Calculated properties

Formula; Case; Functional; Remark; Passivation reaction energy (negative if exothermic) exchanging atoms with α-rhombohedral B and graphite (Fermi level at mid-gap of 4H-SiC) [eV]
C dangling bond (backed by three Si, a C adatom over a second-layer C) with B in place of the C near the interface of SiO2 on the polar faces of 4H-SiC; depth 0.4 Å in a-SiO2 from interface 1, on Si-face 4H-SiC (0001); HSE06; "one site in one model; not checked against measurements"; -1.08